DFT results

* WPdAu (space group P4/nmm): DFT-r2SCAN interband ε2 (3 eV) 17, interband ε2 (5 eV) 8.9
* LaB2C (space group Pbam): DFT-r2SCAN interband ε2 (0.5 eV) 34, interband ε2 (0.75 eV) 28, interband ε2 (1 eV) 22, interband ε2 (1.25 eV) 19, interband ε2 (1.5 eV) 15, interband ε2 (2 eV) 11
* Pd2TaGa (space group P4/mmm): DFT-r2SCAN interband ε2 (3 eV) 11, interband ε2 (5 eV) 11
* La₅PdSn₂ (space group Pbam): DFT-r2SCAN interband ε2 (3 eV) 9.8, interband ε2 (5 eV) 7.6